First-principles data

When orthorhombic BiPt2La4 (001) (Cmcm) (a half layer of LaBi termination above La) is calculated with r2SCAN, the isotropic part of the surface stress tensor (positive for tension) is 0.3 N/m. We ran HSE06 on orthorhombic SnMn2S4 (201) (Cmmm) (SnMn2S4 termination above SnMn2S4, from the bulk band edges) and found that its E_vac − E_VBM is 6.11 eV. When a neutral vacancy on the Ca sublattice in monoclinic Ga4CaO7 (C2/c) (Ca-rich conditions) is calculated with r2SCAN, the energy of formation is 11.59 eV. We ran r2SCAN on the Ca–N complex (Ca_{Hf}–N_{O}) in monoclinic HfO2 (P21/c) (remark: the host may rearrange around Ca_Hf–N_O(+5); Ca_Hf–N_O(+5) may not be converged; the host may rearrange around Ca_Hf(0); N_O(+5) may not be converged) and found that its binding energy (Ca_{Hf} (q = 0) + N_{O} (q = +5) -> (Ca_{Hf}–N_{O}) (q = +5), positive = bound) is 1.48 eV.